Within GGA-PBEsol, Sn2GePb5 [Cmm2] (+1% biaxial strain in the (001) plane) is found to have an average volume per atom of 37.3 Å³ per atom.
AuLa2Ge [Amm2, #38] was studied in HISS, where its electronic density of states near the Fermi level (within about 0.2 eV) equals 0.594 states/eV per atom and its mean Fermi velocity ⟨vF⟩ equals 3.330 10⁵ m/s.
Sn3CuBa [I4mm, #107] was studied in BEEF-vdW, where its lowest optical phonon frequency at Γ (imaginary shown as negative) equals 59.88 cm⁻¹.
Zn3HgCd2S6 [P3m1, #156] (biaxial ε∥ = +1%, (10-10) plane) was studied in OFR2, where its calculated Eg^dir equals 0.826 eV.
SnPb2MgSe3S [Pm, #6] was studied in SCAN, where its mixing energy relative to MgPb2SnS4 and MgPb2SnSe4 in the P2/m structure equals 1.542 meV atom⁻¹.
Within HISS, PbO [I4/m] (+2.4% shear strain between [100] and [001]) (remark: doubtful: the k-points may have missed a band edge, or a crossing of bands) is found to have a calculated band gap Eg of 2.42 eV. Experimentally, unstrained PbO (phase not stated) has a band gap of 2.8 eV.
Ti2NiAl3 [P3m1] was studied in r²SCAN, where its electronic density of states near the Fermi level (within about 0.2 eV) equals 0.664 states/eV per atom.
GaAgSe2O8 [C2/m, #12] was studied in DFT-LDA, where its calculated Eg^dir equals 0.865 eV.